Task: estimate the PBE0@PBE result for a (0001)-oriented surface of hexagonal lithium antimonide (thickness t = 16.7 Å).
Answer: calculated band gap E<sub>g</sub> 1.85 eV
When bulk Li3Sb (α, Na3As type, P63/mmc) is measured, the band gap is 1.0 eV (thermal gap, approximate).

Q: What does r²SCAN+rVV10 give for MnSb2F12 (space group P-1)?
A: The calculated band gap E<sub>g</sub> is 2.51 eV.

Task: estimate the HSE06@PBE result for a (11-20)-oriented surface of ordered Na<sub>0.5</sub>Li<sub>0.5</sub>Cl (space group No. 166) (thickness t = 9.4 Å).
Answer: calculated band gap E<sub>g</sub> 5.92 eV

Task: estimate the DFT (r2SCAN) result for L12 LaPb<sub>3</sub>.
Answer: calculated band gap E<sub>g</sub> 0.00 eV
In experiments on it, the band gap is 0 eV (Cu3Au type, a metal, no gap).

Task: estimate the HSE03 result for a nanosheet of Bi1 Sb1 Se1 Te2 (space group No. 10) (2-layer).
Answer: calculated band gap E<sub>g</sub> 0.73 eV

Q: What does HSE06@PBE give for LuF3 (space group P-3m1)?
A: The calculated band gap E<sub>g</sub> is 9.91 eV.

Task: estimate the HSE06@PBE result for a (100)-oriented surface of ordered Cs<sub>0.5</sub>Rb<sub>0.5</sub>O (space group No. 44) (thickness t = 10.5 Å).
Answer: calculated band gap E<sub>g</sub> 2.35 eV

Task: estimate the PBE+D3(BJ) result for a (010)-oriented surface of ordered Al<sub>0.5</sub>Ga<sub>0.5</sub>As (space group No. 8) (thickness t = 6.0 Å).
Answer: calculated band gap E<sub>g</sub> 0.92 eV